rhombohedral YAgTeS [No. 166]
functional: r2SCAN+rVV10
energy offset between the first and second valence bands: 0.00 eV